First-principles data

AgInSeS (#9) by r²SCAN+rVV10 -> single-crystal elastic constant C46 -1.6 GPa
La4PdSn3 (#25) by r2SCAN -> E_f -0.85 eV/atom
HfRuTe (#216) by r²SCAN + SOC -> valence-band spin-orbit splitting ΔSO 0.064 eV, valence-band spin splitting 9 meV, spin splitting ΔCB 0.00 meV
Ta2W2O11 (#5) by r²SCAN shifted to the HSE06 gap -> E_onset (direct absorption, α = 1/μm) 4.45 eV, computed blueshift of the absorption onset from the bandgap 0.90 eV, E_onset (direct absorption, α = 10/μm) 4.94 eV, direct-transition absorption coefficient α(589 nm) 0.00 per μm, limiting efficiency of a 0.5-micrometre-thick solar cell based on the direct absorption spectrum 0.0 %
K2UO2Se2 (#12) by r²SCAN shifted to the HSE06 gap + SOC -> RI at 589 nm (vibration direction 20° from a) 2.00, refractive index at 589 nm at 11° to the c axis 2.62, b-axis refractive index at 589 nm 3.19
BaRuIrSi2 (I-4m2) by r2SCAN -> density of states at the Fermi energy 0.33 per eV per atom
Ac2NiCoO6 (#148) by r²SCAN+U -> Ni-site μ_spin magnitude (incl. SOC) 1.52 μ_B, Co-site μ_spin magnitude (incl. SOC) 1.52 μ_B, net spin magnetisation including spin-orbit coupling 3.00 μB per formula unit
beta-LiSn (#141) by r2SCAN -> average QTAIM atomic volume of Li 4.1 Å3, average QTAIM atomic volume of Sn 38.1 Å3
La2Mn2Si2N (#12) by r2SCAN -> Mn–N nearest-neighbor distance 1.93 angstrom, Mn–Si nearest-neighbor distance 2.52 angstrom, La–N nearest-neighbor distance 2.68 angstrom
C6H8CoO4 (#15) by r²SCAN+rVV10 -> single-crystal elastic constant C44 14.8 GPa, single-crystal elastic constant C55 23.9 GPa, single-crystal elastic constant C66 28.0 GPa, single-crystal elastic constant C15 13.7 GPa, single-crystal elastic constant C25 12.9 GPa, single-crystal elastic constant C35 5.6 GPa
YPd2Al3 (P6/mmm) by r2SCAN -> Pd–Al nearest-neighbor distance 2.61 angstrom, Y–Pd nearest-neighbor distance 3.10 angstrom
NaSrNb2O6F (#119) by r2SCAN -> E_f -3.09 eV/atom